Calculated properties

monoclinic Fe3Pt2Ni (C2/m, no. 12), (100) slab, 12.8 Å film by PBEsol+DMFT → maximum PM-phase persistent d-shell moment 2.737 μ_B, maximum instantaneous local moment of a d shell 2.905 μ_B
L12 MnNi3 (Pm-3m) by PBEsol+DMFT → maximum PM-phase persistent d-shell moment 3.339 μ_B, maximum instantaneous local moment of a d shell 3.541 μ_B
hexagonal CaPd6As4 (P-6m2, no. 187) by PBEsol+DMFT → maximum PM-phase persistent d-shell moment 0.024 μ_B, maximum instantaneous local moment of a d shell 0.779 μ_B
tetragonal VPtGa (I4mm, no. 107), (110) slab, 3.9 Å film by PBEsol+DMFT → maximum PM-phase persistent d-shell moment 1.082 μ_B, maximum instantaneous local moment of a d shell 2.207 μ_B, mass enhancement factor 1.951
rhombohedral Cr2TaNbC4 (R-3m, no. 166), hafnium on the niobium site, 1 in 4 by PBEsol+DMFT → maximum PM-phase persistent d-shell moment 1.064 μ_B, maximum instantaneous local moment of a d shell 2.113 μ_B
tetragonal CrFePt6 (P4/mmm, no. 123) by PBEsol+DMFT → maximum PM-phase persistent d-shell moment 3.609 μ_B, maximum instantaneous local moment of a d shell 3.834 μ_B
Mn3Co (P4/mmm) by PBEsol+DMFT → maximum PM-phase persistent d-shell moment 2.281 μ_B, maximum instantaneous local moment of a d shell 2.853 μ_B
MoMn2Si (C2/m) by PBEsol+DMFT → maximum PM-phase persistent d-shell moment 0.195 μ_B, maximum instantaneous local moment of a d shell 1.876 μ_B, mass enhancement factor 1.317
orthorhombic Fe2Co5Ge (Pbam, no. 55), (100) slab, 4.9 Å film by PBEsol+DMFT → maximum PM-phase persistent d-shell moment 2.685 μ_B, maximum instantaneous local moment of a d shell 2.866 μ_B
cubic TiW2Mn (F-43m, no. 216), (110) slab, 4.3 Å film by PBEsol+DMFT → maximum PM-phase persistent d-shell moment 0.594 μ_B, maximum instantaneous local moment of a d shell 2.127 μ_B, mass enhancement factor 1.302
VAlO3 (P21/m), (110) surface, 10.4 Å film by PBEsol+DMFT (remark: not the ground state) → maximum PM-phase persistent d-shell moment 1.973 μ_B, maximum instantaneous local moment of a d shell 2.160 μ_B
tetragonal Cs2RhF4Cl2 (I4/mmm, no. 139) by PBEsol+DMFT → maximum PM-phase persistent d-shell moment 0.827 μ_B, maximum instantaneous local moment of a d shell 1.358 μ_B
tetragonal NaTl2MnCl6 (I4/m, no. 87), neutral chlorine vacancy (next to 1 Mn), 30-atom cell by PBEsol+DMFT → maximum PM-phase persistent d-shell moment 4.833 μ_B, maximum instantaneous local moment of a d shell 4.849 μ_B
triclinic Bi4V2O11 (P-1, no. 2), molybdenum on the vanadium site, 1 in 4 by PBEsol+DMFT → maximum PM-phase persistent d-shell moment 0.704 μ_B, maximum instantaneous local moment of a d shell 1.635 μ_B
monoclinic Fe3Si4 (C2/m, no. 12), (001) slab, 8.9 Å film by PBEsol+DMFT → maximum PM-phase persistent d-shell moment 1.090 μ_B, maximum instantaneous local moment of a d shell 1.918 μ_B, mass enhancement factor 2.180
WMoCr, slab model of the (100) surface, about 9 Å thick (on the ordered crystal's own axes), with V for the outermost Cr by PBEsol+DMFT → maximum PM-phase persistent d-shell moment 0.445 μ_B, maximum instantaneous local moment of a d shell 1.958 μ_B, mass enhancement factor 1.206
rhombohedral CoPd2Ni5 (R3m, no. 160), lithium on the nickel site (site 3 of 5), 5% Li by PBEsol+DMFT → maximum PM-phase persistent d-shell moment 1.468 μ_B, maximum instantaneous local moment of a d shell 1.830 μ_B
Heusler Rh2NiSn, (110) slab, 8.6 Å film by PBEsol+DMFT → maximum PM-phase persistent d-shell moment 0.718 μ_B, maximum instantaneous local moment of a d shell 1.179 μ_B, mass enhancement factor 2.021
tetragonal YZr2Ga9 (P4/mmm, no. 123), niobium on the zirconium site, 1 in 4 by PBEsol+DMFT → maximum PM-phase persistent d-shell moment 0.108 μ_B, maximum instantaneous local moment of a d shell 1.739 μ_B
monoclinic Co3NiSe7S (Cm, no. 8) by PBEsol+DMFT → maximum PM-phase persistent d-shell moment 0.120 μ_B, maximum instantaneous local moment of a d shell 1.361 μ_B, mass enhancement factor 1.130
CaRuBi2O8 (P2/m), neutral Bi vacancy, 24-atom cell by PBEsol+DMFT → maximum PM-phase persistent d-shell moment 0.591 μ_B, maximum instantaneous local moment of a d shell 1.741 μ_B
hexagonal SrNi2Ge (P6_3/mmc, no. 194), neutral interstitial strontium, 32-atom cell by PBEsol+DMFT → maximum PM-phase persistent d-shell moment 0.066 μ_B, maximum instantaneous local moment of a d shell 0.953 μ_B
Hf3Fe2In (P4/mmm), (110) surface, 12.9 Å film by PBEsol+DMFT → maximum PM-phase persistent d-shell moment 0.284 μ_B, maximum instantaneous local moment of a d shell 1.760 μ_B, mass enhancement factor 1.188
tetragonal Nb2VPt (P4_2/mmc, no. 131) by PBEsol+DMFT → maximum PM-phase persistent d-shell moment 0.668 μ_B, maximum instantaneous local moment of a d shell 2.016 μ_B